DFT results

Formula & Case & Theory & Remark & C 1s binding energy (referenced to the vacuum level of the adsorbate-free surface, calibrated to one measured line) [eV] \\
\hline
non-crystalline Ta₂O₅ carrying 4.7 OH per nm² of surface & C atom (bonded to 2 O and C) of intact adsorbed acetic acid, coverage 0.79 per nm² & r2SCAN ΔSCF on r2SCAN+rVV10 geometries & its lab check passed, but had no case like this; one small patch, and a learned potential made the glass; the surface is metastable, as it has a lower form; at best metastable, as a reacted form is lower; less sure, as electrons probably drifted into a level that the hole pulls down & 294.18 \\